Task: estimate the SOGGA result for SrCaTi₂O₆ [P4/mmm] (1/1 SL).
Answer: cell volume per atom 11.5 Å^3/atom

Q: What does DFT-PBEsol give for dialuminum tritelluride (Al₂Te₃) [I4₁md]?
A: The cell volume per atom is 34.7 Å^3/atom.

Q: What does MACE-MPA-0 (machine-learned potential) give for Pd6CuAuIn2 [P-1] (2 + 2 superlattice)?
A: The cell volume per atom is 16.3 Å^3/atom.

Task: estimate the r2SCAN+rVV10 result for SrCaF4 [P4/nmm] (4 + 4 superlattice).
Answer: cell volume per atom 14.6 Å^3/atom